DFT results

RuIr (P4/mmm), (110) surface, 7.7 Å film
functional: GGA-PBE
average nearest-neighbour interatomic distance: 2.606 Å
z$_{max}$ − z$_{min}$ of the slab's atomic positions: 5.599 Å
minimum atomic pair distance r$_{min}$: 2.598 Å

CoZn (P6$_3$/mmc, No. 194), (10$\bar{1}$0) surface, 9.0 Å film
functional: GGA-PBE
average nearest-neighbour interatomic distance: 2.466 Å
z$_{max}$ − z$_{min}$ of the slab's atomic positions: 7.379 Å
minimum atomic pair distance r$_{min}$: 2.344 Å